Simulation summary

At the SOGGA11 level, a neutral B interstitial in Hf<sub>2</sub>CrN<sub>3</sub> (space group Immm) (simulation box of 30 atoms) shows a DOS near E<sub>F</sub> (about ±0.4 eV) of 0.344 states/eV per atom, a spin polarization near E<sub>F</sub> of -15.07 %, a net spin magnetisation per cell of 7.392 Bohr magnetons and a largest single-site spin moment (m<sub>max</sub>) of 2.129 Bohr magnetons.
At the r²SCAN+SOC level, Pt3Pd3GeSi2 (space group P3) shows a DOS near E<sub>F</sub> (about ±0.4 eV) of 0.210 states/eV per atom.
According to SOGGA11, Mn substituting for Al in B2 CoAl (space group Pm-3m) (12.5% Mn) has a DOS near E<sub>F</sub> (about ±0.4 eV) of 0.597 states/eV per atom, a spin polarization near E<sub>F</sub> of 32.78 %, a net spin magnetisation per cell of 4.91 Bohr magnetons and a largest single-site spin moment (m<sub>max</sub>) of 3.014 Bohr magnetons.
At the r²SCAN+SOC level, Pd<sub>25</sub>Ge<sub>9</sub> (space group P-3) shows a DOS near E<sub>F</sub> (about ±0.4 eV) of 0.414 states/eV per atom.
According to r²SCAN+rVV10, Cu<sub>3</sub>ZnSn<sub>2</sub>O<sub>6</sub> (space group P4mm) (remark: doubtful: two programs disagree under rev-vdW-DF2) has a DOS near E<sub>F</sub> (about ±0.4 eV) of 0.337 states/eV per atom.
At the optPBE-vdW level, Ba-site La in BaPt<sub>3</sub>Cu<sub>2</sub> (space group P6/mmm) (1-in-6 replacement) shows a DOS near E<sub>F</sub> (about ±0.4 eV) of 0.475 states/eV per atom.
According to r²SCAN+SOC, Ag substituting for In in AuIn2 (space group Fm-3m) (1 in 16) has a DOS near E<sub>F</sub> (about ±0.4 eV) of 0.326 states/eV per atom.
At the GGA-PBEsol level, Mo<sub>2</sub>GaC MAX phase shows a DOS near E<sub>F</sub> (about ±0.4 eV) of 0.579 states/eV per atom.
At the GGA-PBEsol level, Ni-site Zn in NiCuSn<sub>2</sub> (space group Pmma) (1-in-8 replacement) shows a DOS near E<sub>F</sub> (about ±0.4 eV) of 0.464 states/eV per atom.
At the BEEF-vdW level, Nb<sub>3</sub>Si<sub>5</sub>C<sub>8</sub> (space group P3m1) shows a DOS near E<sub>F</sub> (about ±0.4 eV) of 0.351 states/eV per atom.
At the GGA-PBEsol level, Ga substituting for B in Ta3B2 (space group P4/mbm) (25% Ga) (remark: doubtful: the average over energy may be far from the value at the Fermi level itself, and can even change the other way) shows a DOS near E<sub>F</sub> (about ±0.4 eV) of 0.327 states/eV per atom.
According to GGA-PBEsol, a neutral Al-site vacancy (site 5 of 5) in InAl<sub>5</sub>N<sub>4</sub>P<sub>2</sub> (space group Cm) (simulation box of 36 atoms) has a DOS near E<sub>F</sub> (about ±0.4 eV) of 0.121 states/eV per atom.
According to SG4, C-site B (next to 6 Ti) in Ti<sub>3</sub>TaAl<sub>2</sub>C<sub>2</sub> (space group P3m1) (x_B = 12.5%) has a DOS near E<sub>F</sub> (about ±0.4 eV) of 0.402 states/eV per atom.
At the r²SCAN+SOC level, Sb-site Si (site 1 of 3) in Sr<sub>2</sub>Ni<sub>3</sub>AuSb<sub>4</sub> (space group C222) (1-in-12 replacement) shows a DOS near E<sub>F</sub> (about ±0.4 eV) of 0.486 states/eV per atom.
According to GGA-PBEsol, Ti3InS6 (space group R-3) has a DOS near E<sub>F</sub> (about ±0.4 eV) of 0.415 states/eV per atom.
According to rVV10, Ta<sub>2</sub>NbMoSe<sub>8</sub> (space group Imm2) has a DOS near E<sub>F</sub> (about ±0.4 eV) of 0.641 states/eV per atom.
At the SCAN level, Ge-site Sb in Ni<sub>2</sub>Ge (space group P6<sub>3</sub>/mmc) (1-in-12 replacement) shows a DOS near E<sub>F</sub> (about ±0.4 eV) of 0.561 states/eV per atom.
At the HSE level, PdAu<sub>7</sub>Ag<sub>4</sub> (space group P-1) shows a DOS near E<sub>F</sub> (about ±0.4 eV) of 0.223 states/eV per atom.
According to GGA-PBEsol, Si-site In (site 3 of 3) in Fe<sub>11</sub>Si<sub>5</sub> (space group Pm-3m) (1-in-10 replacement) has a DOS near E<sub>F</sub> (about ±0.4 eV) of 0.816 states/eV per atom, a spin polarization near E<sub>F</sub> of 35.17 %, a net spin magnetisation per cell of 23.66 Bohr magnetons and a largest single-site spin moment (m<sub>max</sub>) of 2.608 Bohr magnetons.
According to HISS, Mo-site Pb (next to 6 Mo and 2 Ta) in TaMo<sub>8</sub> (space group I4/mmm) (1-in-24 replacement) has a DOS near E<sub>F</sub> (about ±0.4 eV) of 0.422 states/eV per atom.
According to MGGAC, As-site Se in BaAg<sub>4</sub>As<sub>2</sub> (space group P4<sub>2</sub>/mnm) (1-in-8 replacement) has a DOS near E<sub>F</sub> (about ±0.4 eV) of 0.168 states/eV per atom.
According to HSE, VCr<sub>2</sub>Pt<sub>8</sub> (space group Immm) has a DOS near E<sub>F</sub> (about ±0.4 eV) of 0.462 states/eV per atom, a spin polarization near E<sub>F</sub> of 17.14 % and a largest single-site spin moment (m<sub>max</sub>) of 3.353 Bohr magnetons.
At the SG4 level, MgFe<sub>6</sub>P<sub>4</sub> (space group P-6m2) (remark: doubtful: the average over energy may be far from the value at the Fermi level itself, and can even change the other way) shows a DOS near E<sub>F</sub> (about ±0.4 eV) of 1.019 states/eV per atom.
According to LDA, La-site Y (next to 1 Ga and 7 Zn) in La<sub>4</sub>Zn<sub>3</sub>Ga (space group R-3m) (1-in-16 replacement) has a DOS near E<sub>F</sub> (about ±0.4 eV) of 0.895 states/eV per atom.
According to HSE, La<sub>3</sub>BiO (space group R-3m) has a DOS near E<sub>F</sub> (about ±0.4 eV) of 0.867 states/eV per atom.
According to r²SCAN+D3(BJ), a neutral C interstitial in Au6Cu (space group P4/mmm) (28-atom cell) has a DOS near E<sub>F</sub> (about ±0.4 eV) of 0.276 states/eV per atom.
According to r²SCAN, a neutral Y-site vacancy (next to 3 Ga and 5 Zn) in Y<sub>4</sub>Zn<sub>3</sub>Ga (space group R-3m) (simulation box of 32 atoms) has a DOS near E<sub>F</sub> (about ±0.4 eV) of 0.726 states/eV per atom.
According to GGA-PBEsol, a neutral Ga-site vacancy (6-fold site) in Ni<sub>6</sub>ZnGa<sub>8</sub> (space group R-3) (simulation box of 30 atoms) has a DOS near E<sub>F</sub> (about ±0.4 eV) of 0.424 states/eV per atom.
According to HSE, Ta-site Bi in A15 Ta<sub>3</sub>Au (1-in-24 replacement) has a DOS near E<sub>F</sub> (about ±0.4 eV) of 0.759 states/eV per atom.
At the GGA-PBEsol level, NbV<sub>2</sub> (space group P6<sub>3</sub>/mmc) shows a DOS near E<sub>F</sub> (about ±0.4 eV) of 1.014 states/eV per atom, a Voigt–Reuss–Hill shear modulus of 45.60 GPa, a polycrystalline Young's modulus (Hill) of 127.1 GPa, a single-crystal elastic constant C11 of 264.2 GPa, a single-crystal elastic constant C12 of 168.2 GPa and a single-crystal elastic constant C13 of 165.5 GPa.
At the BEEF-vdW level, Pt-site Ga (site 1 of 2) in Co<sub>13</sub>Pt<sub>3</sub> (space group P-6m2) (1-in-9 replacement) shows a DOS near E<sub>F</sub> (about ±0.4 eV) of 1.005 states/eV per atom, a spin polarization near E<sub>F</sub> of -65.00 %, a net spin magnetisation per cell of 67.14 Bohr magnetons and a largest single-site spin moment (m<sub>max</sub>) of 1.720 Bohr magnetons.
At the LDA level, RuRh<sub>7</sub> (space group Fm-3m) shows a DOS near E<sub>F</sub> (about ±0.4 eV) of 1.315 states/eV per atom.